Formula	System	Theory	Remark	E_seg vs. substitutional solute in bulk Ru (E_seg < 0: segregation favored) [eV]
sulfur impurity at the (11-24)[1-100] symmetric tilt boundary in hexagonal close-packed ruthenium	most favorable interstitial site, 1 solute per 0.65 nm² of boundary	r2SCAN	this method missed its lab check	-2.37